MgY$_{2}$Pt$_{3}$Ge$_{4}$ (P$\bar{4}$m2, tetragonal), neutral vacant yttrium site, 30-site supercell by r²SCAN → density of states within about 0.4 eV of the Fermi energy 0.407 states/eV per atom
NbIr2Rh (P4/mmm), neutral Rh-on-Ir antisite, 32-atom cell, from the pure elements by mBEEF (remark: doubtful: it includes the strain energy of another functional's geometry) → energy of formation 0.09 eV
trirutile NiTa$_{2}$O$_{6}$, tantalum-site bismuth, 1 of 8 replaced by LDA → total spin magnetic moment of the cell 8 μB, largest single-site spin moment (m$_{max}$) 1.511 μB
NaFeH$_{3}$(11$\bar{2}$0) surface (P6$_{3}$/mmc, hexagonal), 7.5-Å-thick slab by r²SCAN → density of states within about 0.2 eV of the Fermi energy 0.230 states/eV per atom, spin polarization near the Fermi level -37.39 %, largest single-site spin moment (m$_{max}$) 1.998 μB
CsAlH$_{2}$(100) surface (Cmcm, orthorhombic), 5.9-Å-thick slab by vdW-DF3-opt2 → electron affinity 1.79 eV
Ge$_{2}$Bi$_{2}$Se$_{5}$ (Cm, monoclinic) by HSE06 → electron band mass 0.16 m_e
MgNi5, (010) film, about 11 Å thick, with Pd for the outermost Ni by HSE06 (remark: doubtful) → workfunction 4.77 eV
KGaPH (P3m1, trigonal), phosphorus-site arsenic, 1 of 9 replaced by PBEsol → computed largest eigenvalue gap in the neighborhood of the Fermi level 1.763 eV, computed occupied-unoccupied gap 1.763 eV